* Ag₂Cu₃NiSn₂ (space group No. 38), biaxially strained by +2% in the (001) plane: LAK N(E) within ~0.2 eV of EF 0.383 states/eV per atom